HSE06 hybrid DFT gives an O vacancy with added 2 H near the interface of SiO2 on the polar faces of 4H-SiC (0.7 Å inside the amorphous SiO2 layer from interface 2, which it forms with the C face ((000-1)) of 4H-SiC) (remark: one site in one model; one charge is only metastable; the passivant doesn't stay bonded at the defect; its depth differs with its charge; this method missed its lab check) an Et − Ev (+2/0), 4H-SiC of -0.59 eV and an Et − Ev (+1/0), 4H-SiC of -2.85 eV.